Relaxed structures from a DFT study of HCO adsorbed on Ir(111) precovered with 3.1 acac per nm²

They can include metastable forms and reference structures, such as a clean host or a free molecule. Learned potentials proposed many of the starting structures, and made any amorphous part.

A slab (C25H35Ir150O10), relaxed in rev-vdW-DF2 with the first 100 atoms held:
220
Lattice="13.643 0 0 -6.8215 11.8152 0 0 0 30" pbc="T T F"
Ir 1.364 0.788 6
Ir 4.093 0.788 6
Ir 6.821 0.788 6
Ir 9.55 0.788 6
Ir 12.279 0.788 6
Ir 0 3.151 6
Ir 2.729 3.151 6
Ir 5.457 3.151 6
Ir 8.186 3.151 6
Ir 10.914 3.151 6
Ir -1.364 5.514 6
Ir 1.364 5.514 6
Ir 4.093 5.514 6
Ir 6.822 5.514 6
Ir 9.55 5.514 6
Ir -2.729 7.877 6
Ir 0 7.877 6
Ir 2.729 7.877 6
Ir 5.457 7.877 6
Ir 8.186 7.877 6
Ir -4.093 10.24 6
Ir -1.364 10.24 6
Ir 1.364 10.24 6
Ir 4.093 10.24 6
Ir 6.822 10.24 6
Ir 0 0 8.228
Ir 2.729 0 8.228
Ir 5.457 0 8.228
Ir 8.186 0 8.228
Ir 10.914 0 8.228
Ir -1.364 2.363 8.228
Ir 1.364 2.363 8.228
Ir 4.093 2.363 8.228
Ir 6.822 2.363 8.228
Ir 9.55 2.363 8.228
Ir -2.729 4.726 8.228
Ir 0 4.726 8.228
Ir 2.729 4.726 8.228
Ir 5.457 4.726 8.228
Ir 8.186 4.726 8.228
Ir -4.093 7.089 8.228
Ir -1.364 7.089 8.228
Ir 1.364 7.089 8.228
Ir 4.093 7.089 8.228
Ir 6.821 7.089 8.228
Ir -5.457 9.452 8.228
Ir -2.729 9.452 8.228
Ir 0 9.452 8.228
Ir 2.729 9.452 8.228
Ir 5.457 9.452 8.228
Ir 0 1.575 10.456
Ir 2.729 1.575 10.456
Ir 5.457 1.575 10.456
Ir 8.186 1.575 10.456
Ir 10.914 1.575 10.456
Ir -1.364 3.938 10.456
Ir 1.364 3.938 10.456
Ir 4.093 3.938 10.456
Ir 6.822 3.938 10.456
Ir 9.55 3.938 10.456
Ir -2.729 6.301 10.456
Ir 0 6.301 10.456
Ir 2.729 6.301 10.456
Ir 5.457 6.301 10.456
Ir 8.186 6.301 10.456
Ir -4.093 8.665 10.456
Ir -1.364 8.665 10.456
Ir 1.364 8.665 10.456
Ir 4.093 8.665 10.456
Ir 6.821 8.665 10.456
Ir -5.457 11.027 10.456
Ir -2.729 11.027 10.456
Ir 0 11.027 10.456
Ir 2.729 11.027 10.456
Ir 5.457 11.027 10.456
Ir 1.364 0.788 12.684
Ir 4.093 0.788 12.684
Ir 6.821 0.788 12.684
Ir 9.55 0.788 12.684
Ir 12.279 0.788 12.684
Ir 0 3.151 12.684
Ir 2.729 3.151 12.684
Ir 5.457 3.151 12.684
Ir 8.186 3.151 12.684
Ir 10.914 3.151 12.684
Ir -1.364 5.514 12.684
Ir 1.364 5.514 12.684
Ir 4.093 5.514 12.684
Ir 6.822 5.514 12.684
Ir 9.55 5.514 12.684
Ir -2.729 7.877 12.684
Ir 0 7.877 12.684
Ir 2.729 7.877 12.684
Ir 5.457 7.877 12.684
Ir 8.186 7.877 12.684
Ir -4.093 10.24 12.684
Ir -1.364 10.24 12.684
Ir 1.364 10.24 12.684
Ir 4.093 10.24 12.684
Ir 6.822 10.24 12.684
Ir 2.715 0.025 14.929
Ir 5.463 0.018 14.913
Ir 8.181 0.021 14.922
Ir 10.905 -0.001 14.9
Ir 1.364 2.36 14.9
Ir 6.822 2.365 14.912
Ir 9.546 2.372 14.942
Ir 12.259 2.352 14.896
Ir -2.728 4.729 14.915
Ir -0.006 4.722 14.878
Ir 2.722 4.728 14.898
Ir 5.439 4.727 14.89
Ir 8.2 4.756 14.939
Ir -1.368 7.08 14.889
Ir 1.368 7.083 14.882
Ir 4.072 7.113 14.93
Ir 6.82 7.098 14.896
Ir -5.457 9.455 14.901
Ir -2.743 9.454 14.896
Ir 0.002 9.473 14.901
Ir 2.73 9.452 14.904
Ir 5.445 9.47 14.933
Ir 6.818 11.806 14.9
Ir 4.086 2.371 14.952
Ir -4.082 7.092 14.96
Ir 0.002 1.567 17.041
Ir 6.819 3.982 17.048
Ir 0.005 6.301 17.046
Ir 5.452 6.3 17.037
Ir -1.34 8.666 17.039
Ir -2.722 11.029 17.042
Ir 8.195 1.592 17.108
Ir -1.342 3.908 17.061
Ir 1.324 3.941 17.086
Ir 9.583 3.945 17.135
Ir 4.146 3.966 17.093
Ir 8.16 6.32 17.146
Ir 1.354 8.611 17.055
Ir -4.021 8.688 17.098
Ir 6.807 8.654 17.076
Ir 0.011 10.99 17.124
Ir 2.713 11.014 17.084
Ir 5.513 11.05 17.084
Ir 10.933 1.528 17.219
Ir 2.706 1.572 17.159
Ir 5.465 1.567 17.164
Ir -2.675 6.286 17.209
Ir 2.701 6.26 17.246
Ir 4.067 8.658 17.155
Ir -5.431 10.975 17.222
C 11.059 0.434 19.147
C 1.633 4.184 19.137
O 4.01 4.425 19.073
C 7.095 8.909 19.133
O -4.157 9.13 19.095
C 3.027 11.273 19.136
O 5.402 11.517 19.059
O 7.946 1.798 19.23
O 9.621 4.111 19.241
C 2.842 5.154 19.159
C -5.326 9.863 19.16
C 5.575 1.364 19.319
O 2.493 1.913 19.283
C -2.809 6.214 19.346
O 7.888 6.611 19.277
O 3.901 9.007 19.289
O -0.2 11.009 19.27
C 6.774 2.201 19.538
H 0.774 4.667 19.621
H -3.461 7.085 19.555
H -1.612 8.596 19.592
H 6.241 9.423 19.593
H 2.165 11.757 19.613
H 4.692 1.819 19.778
C 1.923 2.902 19.812
C 7.311 7.607 19.793
C 3.317 9.991 19.81
C -1.03 11.804 19.791
C 10.144 5.021 19.914
C -1.498 6.458 20.038
H 7.414 4.161 20.143
H 11.923 2.133 20.157
H 3.674 6.853 20.192
H -0.006 8.018 20.158
H -4.515 11.572 20.2
C 11.098 1.419 20.301
H 5.639 3.881 20.279
C 2.871 6.118 20.33
C -1.092 7.895 20.265
C -5.332 10.85 20.311
H -6.286 11.396 20.337
H 10.151 1.97 20.369
C 6.634 3.431 20.389
H 1.912 6.645 20.426
O -0.826 5.54 20.519
H -2.524 10.606 20.704
C -1.746 11.324 21.02
H 11.273 0.871 21.249
C 6.788 7.433 21.189
H 5.689 7.522 21.155
H 1.767 9.839 21.243
C 2.872 9.841 21.237
C 1.516 2.769 21.25
H 0.426 2.919 21.319
H 3.058 5.556 21.267
H -1.373 8.144 21.305
H -5.2 10.302 21.267
H 6.763 3.114 21.444
C 10.038 4.888 21.407
H 4.6 0.326 21.575
H 7.061 6.454 21.602
H 1.788 1.788 21.658
H 9.23 4.199 21.677
H 3.239 8.909 21.681
H -1.043 10.777 21.666
H 1.973 3.576 21.845
H 10.996 4.491 21.779
H 7.152 8.246 21.838
H 3.191 10.71 21.834
H 9.886 5.871 21.878
